Pb2Si3CGe4 (R3m); PET-MAD-S 1.6 (machine-learned potential); G_VRH: 19.02 GPa; VRH-averaged elastic modulus E: 51.73 GPa; elastic stiffness coefficient c11: 75.21 GPa; elastic stiffness coefficient c12: 53.00 GPa; elastic stiffness coefficient c13: 46.17 GPa; elastic stiffness coefficient c33: 121.3 GPa
h-MgO (P63/mmc); HSE06@PBE; calculated E_g^dir: 4.867 eV; vs measured: MgO (Fm-3m): band gap = 7.83 eV
CoFe (Pm-3m); PBEsol; electronic density of states near the Fermi level (within about 0.2 eV): 0.753 states/eV per atom; spin polarisation of the electronic states near the Fermi level: -64.45 %; maximum site-projected spin moment: 2.675 μB; vs measured: ordered moment = 3 μB (CuZn type, for Fe, ordered state)
V2H (I41/amd), -3% biaxial strain in the (001) plane, other dimensions held; PBEsol; calculated VBM–CBM gap: 0.0 eV; vs measured: unstrained VH0.5 (alloy): band gap = 0 eV (a metal, no gap)
Nb2O3Se (P3m1), -3% biaxial strain in the (0001) plane; LDA; electronic density of states near the Fermi level (within about 0.2 eV): 1.095 states/eV per atom
calcite-type InBO3 (R-3c), (10-10) plane strained biaxially by -3%; HSE06@PBE; calculated VBM–CBM gap: 4.8 eV; vs measured: unstrained InBO3 (calcite type, R-3c): band gap = 5.3 eV (powder)
CoSi (P63/mmc); TPSS (remark: doubtful: it includes the strain energy of another functional's geometry); energy difference ΔE with respect to the P213 phase: 826.6 meV/atom
Ti5Ge3 (P63/mcm), +2% biaxial strain in the (0001) plane, other dimensions held; PBEsol; electronic density of states near the Fermi level (within about 0.4 eV): 0.746 states/eV per atom; energy relative to the unstrained structure: 12.71 meV/atom; average of the two in-plane principal stresses (tension taken as positive): 7.151 GPa
Cd3SeTe2 (Cm), -0.5% uniaxial strain along [001]; PBE; m_h* (harmonic average over directions): 0.150 m₀
ordered Ta0.6Nb0.4N (Amm2), (001) plane strained biaxially by +1%; PBEsol; calculated VBM–CBM gap: 0.0 eV
LaZn3Si2 (P6/mmm); PET-MAD-S 1.6 (machine-learned potential); elastic stiffness coefficient c44: 21.26 GPa; Poisson's ratio from the Hill-averaged bulk and shear moduli: 0.354; longitudinal wave velocity of the polycrystalline aggregate: 4.539 km s⁻¹; polycrystalline shear wave velocity: 2.158 km s⁻¹; θ_D from elastic constants: 275.2 K
SnSi2C3 (P3m1), (0001) plane strained biaxially by -1%; PBE (remark: without LO-TO splitting); ω_max(Γ): 876 1/cm
RuNbN2 (P3m1); PBE; electronic density of states near the Fermi level (within about 0.2 eV): 0.400 states/eV per atom; ⟨v_F⟩: 5.266 10⁵ m/s
Li2VNbO6 (R-3); PBE; calculated VBM–CBM gap: 1.3 eV
ZrVN2 (P4/mmm); SevenNet-l3i5 (machine-learned potential); cell volume per atom: 11 Å^3/atom
LaAlO3 (P3m1); SCAN; m_h* (harmonic average over directions): 8.397 m₀